Computed values

wurtzite GaSb [P63mc] | r2SCAN with the gap of HSE06, with independent particles | thin-film extinction coefficient (k) at λ = 365 nm: 2.71 | index of refraction of the film at 365 nm: 4.63
Y3MgN [Pm-3m] | r2SCAN, with independent particles | thin-film extinction coefficient (k) at λ = 365 nm: 2.43 | index of refraction of the film at 365 nm: 1.98
Sc2Ti3O9 [#9] | r2SCAN with the gap of HSE06, with independent particles | thin-film extinction coefficient (k) at λ = 365 nm: 0.00 | index of refraction of the film at 365 nm: 2.46
LaRu3B2 [#191] | r2SCAN, with independent particles | thin-film extinction coefficient (k) at λ = 365 nm: 2.80 | index of refraction of the film at 365 nm: 3.25
WAlSi [P3112] | r2SCAN, with independent particles | thin-film extinction coefficient (k) at λ = 365 nm: 1.80 | index of refraction of the film at 365 nm: 3.89
W5Mo4Re3C12 [P4/mmm] | r2SCAN, with independent particles | thin-film extinction coefficient (k) at λ = 365 nm: 2.68 | index of refraction of the film at 365 nm: 3.40
Bi2MgSnS5 [#156] | r2SCAN with the gap of HSE06, with independent particles | thin-film extinction coefficient (k) at λ = 365 nm: 2.10 | index of refraction of the film at 365 nm: 4.33
RuGaAl [#43] | r2SCAN with the gap of HSE06, with independent particles | thin-film extinction coefficient (k) at λ = 365 nm: 2.37 | index of refraction of the film at 365 nm: 3.66
HfTi5O6 [#174] | r2SCAN+U, with independent particles | thin-film extinction coefficient (k) at λ = 365 nm: 2.55 | index of refraction of the film at 365 nm: 1.81
Sr2Rh3Al10Si4 [#139] | r2SCAN, with independent particles | thin-film extinction coefficient (k) at λ = 365 nm: 2.78 | index of refraction of the film at 365 nm: 2.58
ZrB12 [#225] | r2SCAN, with independent particles | thin-film extinction coefficient (k) at λ = 365 nm: 1.71 | index of refraction of the film at 365 nm: 2.82
Sc15Ru20In4Ga [I4/m] | r2SCAN, with independent particles | thin-film extinction coefficient (k) at λ = 365 nm: 2.54 | index of refraction of the film at 365 nm: 3.51